Simulation summary

Sc2GeTe4 (space group I-4m2)
functional: r²SCAN
electron effective mass m*: 0.46 m_e

TeSe2 (space group #12), two-dimensional crystal, 4L
functional: rVV10
electron effective mass m*: 0.17 m_e

Br2ICl (space group #12)
functional: PBEsol+D3(BJ)
electron effective mass m*: 1.29 m_e

TlBaSb (space group #186)
functional: r²SCAN
electron effective mass m*: 0.29 m_e

NbSe2Cl2 (space group P-1), sheet, 2 layers
functional: HSE12
electron effective mass m*: 3.24 m_e

SrAgAuSnS4 (space group C2)
functional: GGA-PBEsol
remark: doubtful: the gap is so narrow that the bands may be inverted
electron effective mass m*: 0.37 m_e

potassium hexafluorohafnate (K2HfF6) (space group #189)
functional: r²SCAN
electron effective mass m*: 0.67 m_e

Al4GaAs2Sb3 (space group #8)
functional: r²SCAN+rVV10
electron effective mass m*: 0.36 m_e

HfZrSSe3 (space group Cm)
functional: r²SCAN+D3(BJ)
remark: doubtful
electron effective mass m*: 0.50 m_e

Cs2SiH6 (space group #164)
functional: LDA
electron effective mass m*: 0.40 m_e

LiNaK2Te2 (space group #115)
functional: GGA-PBEsol
electron effective mass m*: 0.22 m_e

Cu2MgSiS4 (space group #121)
functional: GGA-PBEsol
electron effective mass m*: 0.23 m_e

Cs2Rb2AgAuP2 (space group C2)
functional: GGA-PBEsol
electron effective mass m*: 0.43 m_e

Ga3AlTe10 (space group #1)
functional: LDA
electron effective mass m*: 0.47 m_e

AlHg2KS4 (space group #23)
functional: GGA-PBEsol
electron effective mass m*: 0.27 m_e

gallium(II) sulfide (GaS) (space group #12), two-dimensional crystal, 3L
functional: HSE06+D3(BJ)
electron effective mass m*: 0.29 m_e

TaMg2N3 (space group #12)
functional: LDA
electron effective mass m*: 0.39 m_e

KMgCsTe2 (space group #12)
functional: r²SCAN
electron effective mass m*: 0.28 m_e

Zr3Hf2S7Se3 (space group #8), two-dimensional crystal, thickness 1 layer
functional: rVV10
remark: doubtful
electron effective mass m*: 0.48 m_e

BeMg3Te4 (space group #215)
functional: r²SCAN
electron effective mass m*: 0.33 m_e

boron monoselenide (BSe) (space group #164), two-dimensional crystal, 2L
functional: LDA+SOC
electron effective mass m*: 0.34 m_e

Mg2GeSiO6 (space group #14)
functional: r²SCAN
electron effective mass m*: 0.48 m_e

diphosphorus trisulfide (P2S3) (space group #31), two-dimensional crystal, 2L
functional: r²SCAN+D3(BJ)
electron effective mass m*: 1.14 m_e

Ga4PAs2Sb (space group P-4m2)
functional: GGA-PBEsol
electron effective mass m*: 0.03 m_e